When the gallium aluminum antimonide Ga₂AlSb₃ in Pm (ε_[001] = -1%, uniaxial) is calculated with r²SCAN, the maximum first-shell bond length around antimony is 2.668 Å and the average transverse strain is 0.194 %.
We ran r²SCAN on Ga2AlAs2Sb in Imm2 (+1.5% uniaxial strain along [100]) and found that its maximum first-shell bond length around antimony is 2.625 Å and its average transverse strain is -0.344 %.
We ran GGA-PBEsol on Sb₂WO₆ in Aea2 (+3% biaxial strain parallel to (010)) and found that its maximum first-shell bond length around antimony is 2.575 Å and its strain along the (010) plane normal is -4.009 %.
We ran GGA-PBEsol on AlIn₂As₂Sb in Imm2 (ε_[001] = -1%, uniaxial) and found that its maximum first-shell bond length around antimony is 2.772 Å and its average transverse strain is 0.339 %.
When Fe₂BiSbO₆ in Cm (+1% biaxial strain parallel to (100)) is calculated with GGA-PBE, the maximum first-shell bond length around antimony is 2.085 Å and the strain along the (100) plane normal is -0.213 %.
When TaSbO₅ in Pm (-0.8% biaxial strain parallel to (100)) is calculated with LDA, the maximum first-shell bond length around antimony is 2.078 Å and the strain along the (100) plane normal is 0.708 %.
We ran GGA-PBE on GaInAsSb in Pmm2 and found that its maximum first-shell bond length around antimony is 2.819 Å.
When the indium gallium antimonide In₂GaSb₃ in Cc (-0.5% biaxial strain parallel to (010)) is calculated with r²SCAN, the maximum first-shell bond length around antimony is 2.840 Å and the strain along the (010) plane normal is 0.334 %.
We ran GGA-PBE on the indium aluminum antimonide InAl₃Sb₄ in Amm2 (ε_[001] = +1%, uniaxial) and found that its maximum first-shell bond length around antimony is 2.833 Å and its average transverse strain is -0.316 %.
We ran r²SCAN on Na3Sb in Pmm2 (at 4 GPa) (remark: doubtful) and found that its maximum first-shell bond length around antimony is 3.318 Å.
We ran r²SCAN on Sb2O5 in P21/c (at 5 GPa) and found that its maximum first-shell bond length around antimony is 2.128 Å and its ΔV/V is -2.998 %.
When Al6PAs3Sb2 in Cm (at 2 GPa) is calculated with GGA-PBE, the maximum first-shell bond length around antimony is 2.655 Å and the ΔV/V is -2.980 %.
When LiSbSe₂ in Cm (+3% biaxial strain parallel to (001)) is calculated with LDA, the maximum first-shell bond length around antimony is 3.104 Å and the strain along the (001) plane normal is -1.540 %.
We ran GGA-PBE on the yttrium scandium antimonide YScSb₄ in Amm2 (at 0.5 GPa) and found that its maximum first-shell bond length around antimony is 3.775 Å and its ΔV/V is -0.863 %.
We ran GGA-PBE on Ga₇P₄Sb₃ in Cm (-1.5% biaxial strain parallel to (001)) and found that its maximum first-shell bond length around antimony is 2.659 Å and its strain along the (001) plane normal is 1.019 %.
When SbSBr in Pnma is calculated with PBE+D3(BJ), the maximum first-shell bond length around antimony is 2.946 Å.